First-principles data

r²SCAN+rVV10 gives monoclinic (P21/c) ZrO2 with Ca on 3.12% of the cation sites and compensating vacancies on 1.56% of the O sites (clamped to the polar phase's (001) plane at -3% biaxial strain, in its own lowest orientation, one quasi-random Zr31CaO63 cell) (remark: not checked against measurements) a min(apc, bpc, cpc) of 4.913 Å, an intermediate axis length of the pseudocubic unit cell of 5.115 Å and a longest pseudocubic lattice parameter of 5.418 Å.
DFT (r2SCAN) gives Y-doped tetragonal (P42/nmc) HfO2 with Y on 6.25% of cation sites and compensating vacancies on 1.56% of O sites (clamped to the polar phase's (111) plane at -1% biaxial strain, in its own lowest orientation, one quasi-random Hf30Y2O63 cell) (remark: not checked against measurements; the tetragonal cell is distorted, and is tetragonal only on average) a min(apc, bpc, cpc) of 5.088 Å, an intermediate axis length of the pseudocubic unit cell of 5.093 Å and a longest pseudocubic lattice parameter of 5.159 Å.
DFT (PBEsol) predicts that ZrO2 (polar orthorhombic Pca2₁) doped with Sc on 6.25% of the cation sublattice and charge-balanced by vacancies on 1.56% of O sites (clamped to the polar phase's (001) plane at 0% biaxial strain, in its own lowest orientation, one quasi-random Zr30Sc2O63 cell) (remark: not checked against measurements) has a min(apc, bpc, cpc) of 5.050 Å, an intermediate axis length of the pseudocubic unit cell of 5.081 Å and a longest pseudocubic lattice parameter of 5.246 Å.
r²SCAN+rVV10 gives tetragonal (P42/nmc) HfO2 with Ga on 12.5% of the cation sites and Nb on 12.5% of the cation sites (stress-free, one quasi-random Hf24Ga4Nb4O64 cell) (remark: not checked against measurements; the tetragonal cell is distorted, and is tetragonal only on average) a min(apc, bpc, cpc) of 5.005 Å, an intermediate axis length of the pseudocubic unit cell of 5.016 Å and a longest pseudocubic lattice parameter of 5.263 Å.
DFT (LDA) predicts that Al-doped tetragonal HfO2 (P42/nmc, 6.25% cation substitution, 1.56% of O sites vacant for charge compensation) with dopants sequentially filling adjacent cation planes perpendicular to the b axis of the polar phase (stress-free, Hf30Al2O63 cell) (remark: not checked against measurements) has a min(apc, bpc, cpc) of 4.999 Å, an intermediate axis length of the pseudocubic unit cell of 5.000 Å and a longest pseudocubic lattice parameter of 5.077 Å.
DFT (r2SCAN) gives Gd-doped tetragonal (P42/nmc) HfO2 with Gd on 6.25% of cation sites and compensating vacancies on 1.56% of O sites (clamped to the polar phase's (001) plane at 0% biaxial strain, in its own lowest orientation, one quasi-random Hf30Gd2O63 cell) (remark: not checked against measurements; the tetragonal cell is distorted, and is tetragonal only on average) a min(apc, bpc, cpc) of 5.049 Å, an intermediate axis length of the pseudocubic unit cell of 5.106 Å and a longest pseudocubic lattice parameter of 5.267 Å.
r²SCAN+rVV10 predicts that tantalum-doped monoclinic ZrO2, S.G. P21/c, cation-site fractions 12.5% Ta and 3.12% compensating vacancies (stress-free, one quasi-random Zr27Ta4O64 cell) (remark: not checked against measurements) has a min(apc, bpc, cpc) of 5.104 Å, an intermediate axis length of the pseudocubic unit cell of 5.214 Å and a longest pseudocubic lattice parameter of 5.261 Å.
DFT (r2SCAN) predicts that monoclinic P21/c Hf0.5Zr0.5O2 doped with 6.25% Ge on the cation sites (clamped to the polar phase's (001) plane at -1% biaxial strain, in its own lowest orientation, one quasi-random Hf15Zr15Ge2O64 cell) (remark: not checked against measurements) has a min(apc, bpc, cpc) of 4.978 Å, an intermediate axis length of the pseudocubic unit cell of 5.249 Å and a longest pseudocubic lattice parameter of 5.320 Å.
hybrid DFT (HSE06) predicts that t-phase (P42/nmc) Hf0.5Zr0.5O2 with W dopants on 6.25% and compensating vacancies on 3.12% of the cation sublattice (stress-free, one quasi-random Zr15Hf14W2O64 cell) (remark: not checked against measurements; the tetragonal cell is distorted, and is tetragonal only on average) has a min(apc, bpc, cpc) of 5.077 Å, an intermediate axis length of the pseudocubic unit cell of 5.084 Å and a longest pseudocubic lattice parameter of 5.228 Å.
r²SCAN+rVV10 predicts that monoclinic (P21/c) Hf0.5Zr0.5O2 with Ba on 3.12% of the cation sites and compensating vacancies on 1.56% of the O sites (clamped to the polar phase's (111) plane at +2% biaxial strain, in its own lowest orientation, one quasi-random Zr16Hf15BaO63 cell) (remark: not checked against measurements) has a min(apc, bpc, cpc) of 4.968 Å, an intermediate axis length of the pseudocubic unit cell of 5.138 Å and a longest pseudocubic lattice parameter of 5.331 Å.
DFT (LDA) predicts that antipolar Pbca-ZrO2 with 12.5% of the host cations replaced by tin (stress-free, one quasi-random Zr28Sn4O64 cell) (remark: not checked against measurements) has a min(apc, bpc, cpc) of 4.986 Å, an intermediate axis length of the pseudocubic unit cell of 5.030 Å and a longest pseudocubic lattice parameter of 5.205 Å.
DFT (LDA) gives non-ferroelectric orthorhombic Hf0.5Zr0.5O2 with Pbcn symmetry (clamped to the polar phase's (001) plane at -3% biaxial strain, in its own lowest orientation, one quasi-random Hf16Zr16O64 cell) (remark: not checked against measurements) a min(apc, bpc, cpc) of 4.847 Å, an intermediate axis length of the pseudocubic unit cell of 5.042 Å and a longest pseudocubic lattice parameter of 5.723 Å.
r²SCAN+rVV10 gives antipolar HfO2, orthorhombic, SG 61 (Pbca) (clamped to the polar phase's (111) plane at +2% biaxial strain, in its own lowest orientation) (remark: not checked against measurements) a min(apc, bpc, cpc) of 5.046 Å, an intermediate axis length of the pseudocubic unit cell of 5.085 Å and a longest pseudocubic lattice parameter of 5.266 Å.
DFT (r2SCAN) gives antipolar orthorhombic (Pbca) ZrO2 with Al on 6.25% of cation sites, compensating vacancies on 1.56% and uncompensated vacancies on 1.56% of O sites (stress-free, one quasi-random Zr30Al2O62 cell) (remark: not checked against measurements) a min(apc, bpc, cpc) of 5.035 Å, an intermediate axis length of the pseudocubic unit cell of 5.082 Å and a longest pseudocubic lattice parameter of 5.230 Å.
r²SCAN+rVV10 gives monoclinic (P21/c) HfO2 with Ti on 6.25% of the cation sites (clamped to the polar phase's (001) plane at -3% biaxial strain, in its own lowest orientation, one quasi-random Hf30Ti2O64 cell) (remark: not checked against measurements) a min(apc, bpc, cpc) of 4.849 Å, an intermediate axis length of the pseudocubic unit cell of 5.065 Å and a longest pseudocubic lattice parameter of 5.362 Å.
DFT (r2SCAN) predicts that the antipolar Pbca phase of ZrO2 with 3.12% of the cations replaced by Ga, another 3.12% by Sc and 1.56% of the O atoms removed for charge compensation (stress-free, one quasi-random Zr30GaScO63 cell) (remark: not checked against measurements) has a min(apc, bpc, cpc) of 5.042 Å, an intermediate axis length of the pseudocubic unit cell of 5.099 Å and a longest pseudocubic lattice parameter of 5.255 Å.
DFT (LDA) gives Sc-doped tetragonal (P42/nmc) HfO2 with Sc on 12.5% of cation sites and compensating vacancies on 3.12% of O sites (clamped to the polar phase's (111) plane at +2% biaxial strain, in its own lowest orientation, one quasi-random Hf28Sc4O62 cell) (remark: not checked against measurements; the tetragonal cell is distorted, and is tetragonal only on average) a min(apc, bpc, cpc) of 5.017 Å, an intermediate axis length of the pseudocubic unit cell of 5.053 Å and a longest pseudocubic lattice parameter of 5.115 Å.
DFT (LDA) gives tetragonal (P42/nmc) HfO2 with La on 12.5% of the cation sites and compensating vacancies on 3.12% of the O sites, with the dopants clustered on neighbouring sites (stress-free, Hf28La4O62 cell) (remark: not checked against measurements; the tetragonal cell is distorted, and is tetragonal only on average) a min(apc, bpc, cpc) of 5.087 Å, an intermediate axis length of the pseudocubic unit cell of 5.106 Å and a longest pseudocubic lattice parameter of 5.156 Å.
DFT (r2SCAN) gives antipolar orthorhombic (Pbca) ZrO2 with Y on 6.25% of the cation sites and Ta on 6.25% of the cation sites (clamped to the polar phase's (001) plane at +2% biaxial strain, in its own lowest orientation, one quasi-random Zr28Y2Ta2O64 cell) (remark: not checked against measurements) a min(apc, bpc, cpc) of 4.972 Å, an intermediate axis length of the pseudocubic unit cell of 5.181 Å and a longest pseudocubic lattice parameter of 5.396 Å.
DFT (r2SCAN) predicts that P42/nmc-phase ZrO2 whose cation sites are 6.25% Y and whose anion sites are 3.12% F (stress-free, one quasi-random Zr30Y2O62F2 cell) (remark: not checked against measurements) has a min(apc, bpc, cpc) of 5.114 Å, an intermediate axis length of the pseudocubic unit cell of 5.116 Å and a longest pseudocubic lattice parameter of 5.242 Å.
DFT (r2SCAN) predicts that tetragonal (P42/nmc) Hf0.5Zr0.5O2 doped with 6.25 at.% Ti (cation basis) (clamped to the polar phase's (111) plane at -3% biaxial strain, in its own lowest orientation, one quasi-random Hf15Zr15Ti2O64 cell) (remark: not checked against measurements; the tetragonal cell is distorted, and is tetragonal only on average) has a min(apc, bpc, cpc) of 5.103 Å, an intermediate axis length of the pseudocubic unit cell of 5.110 Å and a longest pseudocubic lattice parameter of 5.282 Å.
DFT (LDA) gives monoclinic P21/c Hf0.75Zr0.25O2 with 12.5% cation-site La doping and 3.12% of O sites vacant for charge compensation (stress-free, one quasi-random Hf21Zr7La4O62 cell) (remark: not checked against measurements) a min(apc, bpc, cpc) of 5.143 Å, an intermediate axis length of the pseudocubic unit cell of 5.195 Å and a longest pseudocubic lattice parameter of 5.276 Å.
DFT (r2SCAN) gives HfO2 (polar orthorhombic Pca2₁) doped with Ba on 3.12% of the cation sublattice and charge-balanced by vacancies on 1.56% of O sites (clamped to the polar phase's (001) plane at +1% biaxial strain, in its own lowest orientation, one quasi-random Hf31BaO63 cell) (remark: not checked against measurements) a min(apc, bpc, cpc) of 5.017 Å, an intermediate axis length of the pseudocubic unit cell of 5.083 Å and a longest pseudocubic lattice parameter of 5.322 Å.
r²SCAN+rVV10 gives monoclinic P21/c ZrO2 with 3.12% cation-site Be doping and 1.56% of O sites vacant for charge compensation (clamped to the polar phase's (111) plane at 0% biaxial strain, in its own lowest orientation, one quasi-random Zr31BeO63 cell) (remark: not checked against measurements; the monoclinic phase is strongly distorted) a min(apc, bpc, cpc) of 5.109 Å, an intermediate axis length of the pseudocubic unit cell of 5.178 Å and a longest pseudocubic lattice parameter of 5.367 Å.